Compound; Symmetry; System; Method; Remark; Formation energy [eV]
Ba2ZrRuO6; Fm-3m; neutral zirconium antisite on the barium site, 30-atom supercell, referenced to the pure elements; DFT (LDA); doubtful: it includes the strain energy of another functional's geometry; 1.39